Computed values

elementary step H2O* → OH* + H* over Mo(110) in the presence of 1.7 adsorbed PhEt molecules per nm², 1.75 nm² cell, PhEt: ethylbenzene; optB88-vdW//rev-vdW-DF2 (remark: the same calculation in rev-vdW-DF2 missed its lab check on clean surfaces' barriers; the search may have missed a lower arrangement of the layer; the clean surface's cell may differ in width); transition-state destabilization relative to the clean surface, both energies referenced to the gas (positive = less stable): 0.21 eV
*CH3CH2OH → *CH3CH2O + *H on CO*-precovered Ru(0001), 9.8 CO* nm⁻², 1.02 nm² cell; harmonic transition-state theory on RPBE//rev-vdW-DF2 (remark: the barrier may be too high, as the path starts above the reactants' lowest state; any barrier to entering the layer is left out); log₁₀ of the reaction probability per gas-surface collision at 300 °C, without blocking by the layer: -15.9
amorphous In-Ga-Zn-O (In:Ga:Zn = 3:2:1), H atom (neighbours Ga at 1.57 Å (which has 3 O), Zn at 1.77 Å (4 O); nearest O at 2.52 and 2.57 Å) at an O vacancy holding one H (charge -1; as H on metal; the missing O was bonded to 1 In, 1 Ga and 2 Zn; nearest metals Ga at 1.8 Å, Zn at 2.1 Å, In at 2.4 Å, Zn at 2.7 Å and Ga at 3.2 Å); r²SCAN (remark: such values missed their lab check, which had only other elements; a learned potential made the glass; it may ionize in a larger cell; metals trap two of the electrons, and in HSE06 such forms are almost never as stable as charge +1); ²H quadrupolar coupling constant (C_Q): 0.102 MHz; asymmetry ηQ of the quadrupole coupling tensor: 0.03
surface reaction Ru(C2H5)Cl(CO)3* + H* ⟶ RuCl(CO)3* + C2H6* on the Al/Ru-terminated RuAl(110) slab; rev-vdW-DF2 (remark: this method missed its lab check; a ligand is bound by another atom than usual); transition-state energy relative to the separately adsorbed reactants: 2.10 eV
wet-etch step in which aqueous OH⁻ breaks the Ga-O bond of the Ga2O3 cluster model GaCl2(H2O)-OGa(OH)2(H2O), 3 further explicit waters, etchant at 1 mol/L, hydrolysis; r²SCAN-D4/SMD//B3LYP-D4 (remark: this method missed its lab check; the change with temperature is unreliable; the metal has fewer neighbors than in many solids, so may react far more easily than its film; the metal may hold too few waters; ωB97M-V's barriers on metals are below measured ones; forms with a further bridge, which can be much lower, were left out); log10(k_Eyring/s⁻¹) per bond at 80 °C with 1 mol/L etchant: 8.7
InP (F-43m) with F on 3.12% of the P sites (6.1×10²⁰ cm⁻³), periodic array of neutral dopants, at the undoped r2SCAN+rVV10 lattice, site symmetry mm2, no spin-orbit coupling; HSE06 on r²SCAN geometries (remark: not checked against measurements); calculated forbidden energy gap of the dopant-free host: 1.397 eV
hydroxylated alpha-Al2O3 (0001) carrying 15.3 × 10¹⁴ bridging OH/cm², band of the O-H stretch of OH bonded to two Al (the higher in wavenumber of 2 such; 2 modes per cell) at the reacting site before the step O-H* + HfBr4 → O-HfBr3* + HBr, 1.4 nm² cell; GGA-PBEsol (remark: not checked against measurements); IR band intensity per simulation cell (electric field along the surface normal): 23 km/mol
a-GeS2, one CH4 molecule, at one cell's lowest site, centred 3.28 Å from the nearest atom of the undisturbed glass, closest contact H to S 2.98 Å, at rest; r²SCAN+rVV10 (remark: a learned potential made the glass); 7th largest harmonic wavenumber of the guest species with the host immobilized: 1310 cm-1; 8th largest harmonic wavenumber of the guest species with the host immobilized: 1310 cm-1; 9th largest harmonic wavenumber of the guest species with the host immobilized: 1300 cm-1; 10th largest harmonic wavenumber of the guest species with the host immobilized: 220 cm-1; 11th largest harmonic wavenumber of the guest species with the host immobilized: 210 cm-1; 12th largest harmonic wavenumber of the guest species with the host immobilized: 190 cm-1